Calculated properties

ordered Mo0.5W0.5N in P-6m2, under 5 GPa pressure | r2SCAN | change in volume: -1.281 %
Bi2In3Au9Sb in R3, under 2 GPa pressure | r2SCAN | change in volume: -2.458 %
Al4Ru5Ti in P4/mmm, under 10 GPa pressure | r2SCAN | change in volume: -4.016 %
Pb7S5Se2 in R-3m, under 6 GPa pressure | r2SCAN | change in volume: -8.486 %
ZnAuNi2 in P4/mmm, under 7.5 GPa pressure | PBEsol | change in volume: -3.620 %
C26H28N4O2 in P21/c, under 1 GPa pressure | rVV10 (remark: doubtful) | change in volume: -6.233 %
ordered Hf0.5Ti2.5C2 in P3m1, under 8 GPa pressure | r2SCAN | change in volume: -4.796 %
ordered Ti0.5Hf0.5N in R-3m, under 2 GPa pressure | r2SCAN | change in volume: -0.709 %
Ta5WMn4 in P4/mmm, at 12 GPa | r2SCAN | change in volume: -4.291 %
xenon in P63/mmc, under 6 GPa pressure | HSE06+D3 | change in volume: -45.29 %
Bi4Cu2Ag in R-3m, under 6 GPa pressure | r2SCAN | change in volume: -7.282 %
BiSr2SbO6 in R-3, under 8 GPa pressure | HSE06 | change in volume: -5.242 %
Al6Se5S in P3m1, at 1 GPa | HSE06+D3 | change in volume: -4.076 %
Al3Ru2 in I4/mmm, under 7.5 GPa pressure | r2SCAN | change in volume: -3.486 %
In7P2As4Sb in R3m, under 2 GPa pressure | r2SCAN | change in volume: -3.195 %
Ga2AlB2N5 in R3m, at 6 GPa | r2SCAN | change in volume: -2.396 %
ordered Ga0.5Al0.5Se0.75S0.25 in P3m1, under 3 GPa pressure | r2SCAN+D3(BJ) | change in volume: -7.255 %
Sr2TeSe2 in I4/mmm, under 1 GPa pressure | HSE06 | change in volume: -2.680 %
ordered TaSnS3.5Se0.5 in P3m1, under 0.5 GPa pressure | r2SCAN+D3(BJ) | change in volume: -1.478 %
HfZr2SiC4 in P3m1, at 10 GPa | HSE06 | change in volume: -5.416 %
aluminium hydride in R-3c, under 15 GPa pressure | PBEsol | change in volume: -20.42 %
Cr4W4Ta in I4/mmm, under 12 GPa pressure | r2SCAN | change in volume: -3.859 %
InPt9TiHf in I4/mmm, under 4 GPa pressure | r2SCAN | change in volume: -1.584 %
Ge3Sn4C3 in R3m, at 2.5 GPa | r2SCAN | change in volume: -3.316 %